Within TPSSh, orthorhombic Ta₂MgS₄ in Imm2, orthorhombic (at 8 GPa) is found to have a calculated smallest direct gap of 0.974 eV.